DFT results

Q: What does r²SCAN give for InNaO in P4222, #93?
A: The formation energy per atom is -0.86 eV atom⁻¹.

Task: estimate the PBEsol result for RuAl3 in R-3m, #166.
Answer: formation energy per atom -0.23 eV atom⁻¹

Q: What does PET-OMAD-S (machine-learned potential) give for In3Al2BN6 in P3m1, #156?
A: The formation energy per atom is -0.37 eV atom⁻¹.

Task: estimate the PBE result for CaAl2ZrO6 in Imm2, #44 (remark: doubtful: it includes the strain energy of another functional's geometry).
Answer: formation energy per atom -3.08 eV atom⁻¹

Q: What does PBE give for RuCo8Zn7Sb8 in Fm-3m, #225?
A: The formation energy per atom is -0.16 eV atom⁻¹.

Task: estimate the revPBE result for hafnium(IV) silicate (HfSiO4) in C2, #5 (remark: doubtful: it includes the strain energy of another functional's geometry).
Answer: formation energy per atom -2.99 eV atom⁻¹
When HfSiO4 (hafnon (zircon structure), I41/amd) is measured, the formation enthalpy is -2050.6 kJ/mol (298 K, drop solution calorimetry).

Q: What does PBEsol give for NbWO5 in Amm2, #38?
A: The formation energy per atom is -2.42 eV atom⁻¹.

Q: What does PET-OMAD-S (machine-learned potential) give for a nanosheet of In2Ga2SSe3?
A: The formation energy per atom is -0.51 eV atom⁻¹.

Task: estimate the AM05 result for BeZnTe2 in P3m1, #156.
Answer: formation energy per atom -0.33 eV atom⁻¹

Q: What does PBE give for PbHgSeTe in P3m1, #156?
A: The formation energy per atom is -0.25 eV atom⁻¹.

Q: What does SCAN give for Pt3Hg3Ga2 in Pm (remark: doubtful: it includes the strain energy of another functional's geometry)?
A: The formation energy per atom is -0.19 eV atom⁻¹.

Q: What does PBEsol give for Pb3CdTe4 in I4/mmm?
A: The formation energy per atom is -0.33 eV atom⁻¹.